Simulation summary

DFT-PBEsol run on Ti3Sn (Pm-3m), Nb(Sn), 1 in every 8 substituted finished: ΔE_sub = 1.23 eV
MACE-MPA-0 (machine-learned potential) run on Pt7Ag5 (Cm), Ga(Pt) (site 5 of 7), 1 in every 21 substituted finished: ΔE_sub = -1.22 eV
PET-OMat-S+D3(BJ) (machine-learned potential) run on In4Ga3P6As (R3m), Sb(P) (site 1 of 6), 1 in every 18 substituted finished: ΔE_sub = 0.37 eV
DFT-r2SCAN run on A15 Mo3Ge (Pm-3n), Zn substituting for Ge, 1 in 8 finished: ΔE_sub = 0.32 eV